Computed values

Crystal, System, Method, Remark, "min(a, b, c) [angstrom]", Second-longest unit-cell edge [angstrom], Lattice constant along the longest crystallographic axis [angstrom], Formula-unit volume [Å³], Largest deviation of an atom from its ideal position [angstrom]
"(Zn, Ta) co-doped anatase TiO₂ (1 Zn_Ti + 2 Ta_Ti in 8 f.u.)", "stress-free Cm structure, most stable atomic arrangement found", r2SCAN+rVV10, not checked against measurements, 3.797, 3.808, 9.811, 35.47, 0.21
"Gd-substituted, oxygen-deficient TiO₂ (α-PbO₂ type, 2 Ti replaced and 1 O removed per 16 f.u.)", "relaxed to zero stress, lowest-energy configuration sampled, SG P1", r2SCAN+rVV10, not checked against measurements; the α-PbO2-type cell is partly reconstructed; the α-PbO2-type cell's phonons weren't tested, 4.707, 5.004, 5.410, 31.79, 1.84
ilmenite-type CdSnO3, "stress-free, space group R-3", r2SCAN+rVV10, not checked against measurements; the ilmenite-type cell's phonons weren't tested, 5.469, 5.469, 14.920, 64.42, 0.07
PbHfO₃ in its ilmenite form, R-3 structure at its equilibrium lattice parameters, r2SCAN+rVV10, not checked against measurements; the ilmenite-type cell's phonons weren't tested, 5.509, 5.509, 18.661, 81.74, 0.35
anatase TiO2 with 2 Ga for Ti and 2 Sb for Ti in 8 formula units, "lowest arrangement found, stress-free, space group P2", r2SCAN+rVV10, not checked against measurements, 3.818, 3.818, 9.658, 35.19, 0.10